Simulation summary

Crystal  Symmetry  System  Functional  Remark  Result
acidic hydrolysis of SiCl(OH)$_2$-Cl with H$_3$O⁺ in aqueous solution (Si–Cl bond scission)  -  3 further explicit waters, etchant at 1 mol/L, associative path  ωB97M-V/C-PCM//B3LYP-D4  this method missed its lab check; probably too high, as the hydronium must stay beside the bond  ΔG$_{RC}$ relative to isolated reactants (T = 25 °C) 39.1 kJ mol⁻¹; activation free energy from the separated reactants to the first transition state (Si–O bond formation) at 25 °C 72.2 kJ mol⁻¹; ΔG$_{IM}$ relative to the sum of the isolated reactants (adduct intermediate, T = 25 °C) 64.3 kJ mol⁻¹; ΔG‡ of the second TS (Si–Cl scission with H transfer, 25 °C) measured from the separated reactants 71.6 kJ mol⁻¹; G(product complex) − G(separated reactants) at 25 °C 41.0 kJ mol⁻¹
H-terminated Si(111) (one H per surface Si atom)  -  ordered monolayer of the alkene C14H28 (Si-H* + R-CH=CH2 → Si-CH2CH2R*, R = dodecyl), 3.13 molecules per nm², 2 per cell  rev-vdW-DF2  not checked against measurements  per-molecule reaction energy ΔE$_r$ (from the uncoated surface and gaseous reactant, ΔE$_r$ < 0 favorable) -2.28 eV; area-normalised energy of reaction between the uncoated substrate and the vapour (negative when exothermic) -7.1 eV/nm²
CH$_3$CH(CH$_3$)OH* → CH$_3$C(CH$_3$)OH* + H* on Rh(111)  -  -  RPBE//rev-vdW-DF2  not checked against measurements  reaction energy E$_{rxn}$, non-interacting separate adsorbates 0.32 eV
the reactant complex of the gas-phase protolysis WH2Cp2 + HI → WH2CpI + CpH  -  singlet  r2SCAN-D4//ωB97X-D3(BJ)  not checked against measurements  relative enthalpy at 298 K (vs. separated reactants) -36.8 kJ mol⁻¹
WC  #187  slip by 1/3[11-20] on the (0001) plane  LDA on r2SCAN geometries  not checked against measurements  unstable stacking fault energy γ$_{usf}$ with in-plane relaxation also allowed 2903 mJ/m²
amorphous InGaZnO4 (cooled at 270 K/ps)  -  In atom (bonded to 4 O; 3.14 Å from the defect) at an O vacancy holding one H (charge +1; as H on metal; the missing O was bonded to 2 In and 2 Ga; nearest metals Ga at 1.8 Å, In at 2.1 Å, Ga at 2.3 Å, In at 2.5 Å and In at 3.6 Å)  HSE06 on r2SCAN geometries  such values missed their lab check, which had only other elements; a learned potential made the glass  QCC C_Q for In-115 179 MHz
an interstitial N2 molecule in amorphous In-Zn oxide (In:Zn = 2:1)  -  at a site beside a void where it rests at charge 0 as an N2 molecule, with N bonded to Zn at 2.35 Å, and N bonded to Zn at 2.23 Å, Fermi level at the conduction band minimum, against N2 gas  HISS  a learned potential made the glass; not checked against measurements; without dispersion; one site in one model  defect formation energy E^f[X^q] for q = 0 1.42 eV
gas-phase reaction SiI3N(C(CH3)(NCH(CH3)2))(CH(CH3)2) → CH3CH(CH3)NC(CH3)NC(CH3)CH3 + SiHI3  -  -  ωB97M-V//PBE0-D3(BJ)  not checked against measurements  298 K enthalpy of reaction 172.0 kJ mol⁻¹
the gas-phase reaction HfCp2Cl2 + Si(OH)2(OSiH3)2 → Hf(OSi(OH)(OSiH3)2)Cp2Cl + HCl  -  second reactant: a molecular model of a geminal silanol; surface modeled: silica  transition-state theory with Eckart tunneling on ωB97M-V//ωB97X-D3(BJ)  not checked against measurements; overstated, as the saddle lies below the reactants  log10 of the ratio of reaction rate to collision rate at 100 °C in the high-pressure limit -6.9; log10 of the ratio of reaction rate to collision rate at 200 °C in the high-pressure limit -7.3; log10 of the ratio of reaction rate to collision rate at 300 °C in the high-pressure limit -7.6; log10 of the ratio of reaction rate to collision rate at 400 °C in the high-pressure limit -7.7
amorphous In-Ga-Zn oxide (In:Ga:Zn = 4:1:1)  -  O atom (bonded to 3 In; 2.81 Å from the defect) at an O vacancy (charge 0; the missing O was bonded to 3 In; nearest metals In at 1.5 Å, In at 1.9 Å, In at 2.9 Å, In at 3.5 Å and In at 3.7 Å)  r2SCAN  such values missed their lab check; a learned potential made the glass; the structure isn't a minimum in HSE06  nuclear quadrupole coupling constant C_Q of ¹⁷O 5.76 MHz; asymmetry parameter η of the electric field gradient tensor 0.14
dissociation of adsorbed CH$_3$CHC into adsorbed CH$_3$CC and H on the Al/Co-terminated CoAl(110) surface  -  -  optB88-vdW//rev-vdW-DF2  not checked against measurements  reaction energy E$_{rxn}$, non-interacting separate adsorbates -0.13 eV
W  #229  in shear on (110) along [1-11], other stresses relaxed  r2SCAN  this method missed its lab check  theoretical shear strength at the first true-stress peak 19.0 GPa; ideal-strength-to-shear-modulus ratio 0.109
wurtzite GaN  P63mc  vacancy of Ga next to a vacancy of N, net spin 0 μB at charge 0 and 1 μB at charge -1  r2SCAN  -  configuration coordinate displacement ΔQ for the 0/-1 transition 7.91 amu^½ Å; peak atomic displacement for the 0/-1 charge-state pair 0.54 Å
elementary step *HI → *H + *I on Cu(111)  -  -  harmonic transition-state theory on optB88-vdW//rev-vdW-DF2  the same calculation in rev-vdW-DF2 missed its lab check on barriers; the path may rise further; only an estimate, as no saddle converged  log₁₀ of the forward rate constant k$_f$ (s⁻¹) at 200 °C 12.3; log₁₀ of the forward rate constant k$_f$ (s⁻¹) at 300 °C 12.3; log₁₀ of the forward rate constant k$_f$ (s⁻¹) at 400 °C 12.3; log10 of the reverse rate constant in s⁻¹ at 300 °C, per site at unit coverages 0.3; reactive sticking coefficient at 300 °C (log10) 0.0
oxygen vacancy in amorphous indium–gallium oxide (In:Ga atomic ratio 1:1)  -  180-atom sample no. 7  r2SCAN + transition-state theory  a learned potential made the glass; not checked against measurements; corrected for the glass's own relaxation  effective activation energy of defect diffusion, charge state +2, 100 to 400 °C 1.23 eV; log D$_0$ (base 10, D$_0$ in cm²/s) from the Arrhenius relation D = D$_0$ exp(-E$_a$/kT), q = +2, 100 to 400 °C -3.0
reaction Ti(N(CH3)2)2CpN* + H* → Ti(N(CH3)2)CpN* + HN(CH3)2* on N/Ti-terminated TiN(100)  -  -  RPBE//rev-vdW-DF2  this method puts whole depositions too far uphill  reaction energy E$_{rxn}$, non-interacting separate adsorbates -1.55 eV
fragmentation of gaseous Ru(OAc) into Ru⁻ and OAc upon electron attachment  -  -  PBE0-D3(BJ)//ωB97X-D3(BJ)  not checked against measurements; an atom's spin-orbit lowering may be too small  minimum energy thermochemically required for the reaction at 0 K 2.64 eV
cubic diamond (C)  -  point defect $\mathrm{Al_{C}}$, net spin 2 μB at charge +1 and 1 μB at charge 0  HSE06  from an extrapolated curve; such values missed their lab check  ΔE$_{rel}$ at q = 0, initial geometry q = +1 0.22 eV; Huang–Rhys factor in charge state 0, starting from the geometry of charge state +1 2.0
beta-ZrF$_4$ (100)  -  reaction Zr(HCOO)* + 3 F* → Zr vacancy + ZrF3(HCOO)(g) at a top Zr atom (originally bonded to 6 F), 1.54 nm² cell  HSE06-D3(BJ)//r2SCAN+rVV10  not checked against measurements  energy required for desorption of the etch product 3.80 eV
CH$_2$NH adsorbate on Mo$_3$Si(110), Si-terminated  -  -  RPBE//rev-vdW-DF2  the same calculation in rev-vdW-DF2 missed its lab check on binding energies  adsorption Gibbs free energy ΔG$_{ads}$(T, p) at T = 200 °C and p = 10 Pa, harmonic approximation 0.43 eV; adsorption Gibbs free energy ΔG$_{ads}$(T, p) at T = 300 °C and p = 10 Pa, harmonic approximation 0.70 eV; adsorption Gibbs free energy ΔG$_{ads}$(T, p) at T = 400 °C and p = 10 Pa, harmonic approximation 0.97 eV
methylated amorphous SiO$_2$ with 2.8 × 10¹⁴ Si-CH$_3$/cm² and 1.4 × 10¹⁴ OH/cm² (SiOCH model)  -  reaction [C2H3O2]* + Ru(cymene)(chd) → [C2H3O2]Ru(cymene)* + chd (Ru(cymene)(chd) = (1,3-cyclohexadiene)(p-cymene)ruthenium) at a full inhibitor layer of acetic acid (bound by AcOH + OH* → C2H3O2* + H2O; 0.7 per nm²), 1.45 nm² cell  r2SCAN+rVV10  not checked against measurements; one patch of a glass that a learned potential made; the slab may have a lower form  E(separated products) − E(separated reactants) 2.16 eV
O vacancy in the near-interface region of SiO$_2$ on strained Si$_{0.75}$Ge$_{0.25}$(110) (matched to Si)  -  4.7 Å into the amorphous SiO2 from interface 2, at a site bonded to 2 Si  HSE06  one site in one model; a metastable level; this method missed its lab check  (+2/+1) charge transition level above the VBM of Si$_{0.75}$Ge$_{0.25}$ 0.33 eV; E$_C$ − E$_t$ (+2/+1, Si$_{0.75}$Ge$_{0.25}$) 0.56 eV; thermodynamic charge-state transition energy (+2/+1) measured from the valence band top of amorphous SiO$_2$ 4.19 eV; conduction band minimum of amorphous SiO$_2$ minus the (+2/+1) charge transition level 3.28 eV
MoHOCl$_2$* → MoOCl$_2$* + H* on Mo(110)  -  -  harmonic transition-state theory on rev-vdW-DF2  this method missed its lab check on barriers; only an estimate, as no saddle converged  log10 of the reverse rate constant in s⁻¹ at 300 °C, per site at unit coverages 11.2
surface reaction Ti(CH$_3$)Cl$_2$* + AlH$_3$Cl* → TiH(CH$_3$)Cl$_2$* + AlH$_2$Cl* on the Al-terminated γ-TiAl(110) surface  -  -  r2SCAN+rVV10//rev-vdW-DF2  this method puts whole depositions too far uphill; the energy of spin polarization is rev-vdW-DF2's; a bond is so stretched that an adsorbate may be little more than its pieces; the slab's lower magnetic state isn't used  reaction energy E$_{rxn}$, non-interacting separate adsorbates -0.34 eV